{"formula": "orthorhombic Hf₂SeTe", "sg": "Pmc2₁, orthorhombic", "xc": "DFT (PBEsol)", "cell volume per atom [Å³/atom]": 21.3}
{"formula": "tetragonal AlNb", "sg": "I4₁/amd, tetragonal", "xc": "r2SCAN meta-GGA", "cell volume per atom [Å³/atom]": 16.9}
{"formula": "rhombohedral LiNaO₆Ta₂", "sg": "R3, rhombohedral", "case": "(2,2) superlattice", "xc": "WC", "effective mass of electrons [m0]": 0.75}
{"formula": "orthorhombic AlFe₃GeSi", "sg": "Pmma, orthorhombic", "case": "(2,2) superlattice", "xc": "r2SCAN meta-GGA", "cell volume per atom [Å³/atom]": 11.0}
{"formula": "orthorhombic FeLaSn₂Ta", "sg": "Cmme, orthorhombic", "case": "(1,1) superlattice", "xc": "BEEF-vdW", "electronic DOS in a window of about ±0.4 eV centered on the Fermi energy [states/eV per atom]": 0.724, "spin polarization around the Fermi energy [%]": -5.63, "max. atomic spin moment ms [μ_B]": 2.608}
{"formula": "monoclinic BaSe₂Sr₂Te", "sg": "Cc, monoclinic", "xc": "DFT (PBEsol)", "cell volume per atom [Å³/atom]": 33.7}
{"formula": "tetragonal AlCu₂Ti", "sg": "P4/mmm, tetragonal", "xc": "WC", "remark": "doubtful: it includes the strain energy of another functional's geometry", "formation enthalpy [eV atom⁻¹]": -0.20}
{"formula": "tetragonal Al₄CrTi₄W", "sg": "P4/m, tetragonal", "xc": "DFT (PBEsol)", "formation enthalpy [eV atom⁻¹]": -0.12}
{"formula": "rhombohedral CHfTi", "sg": "R3m, rhombohedral", "case": "(1,1) superlattice", "xc": "r2SCAN meta-GGA", "formation enthalpy [eV atom⁻¹]": -0.78}
{"formula": "Ag2BrI", "case": "sheet, two layers, turned 180°, I over Br", "xc": "DFT-LDA", "remark": "doubtful", "ionisation energy [eV]": 6.23}
{"formula": "cubic FeGeMn₂", "sg": "F4̄3m, cubic", "xc": "MACE-MPA-0 (machine-learned potential)", "bulk elastic modulus [GPa]": 138}
{"formula": "orthorhombic FeMnNi₂", "sg": "Pmma, orthorhombic", "case": "(2,2) superlattice", "xc": "PET-OMat-S (machine-learned potential)", "remark": "not the ground state; doubtful: it relaxed to a cell whose proportions differ from the given one's by over 8%", "cell volume per atom [Å³/atom]": 11.7}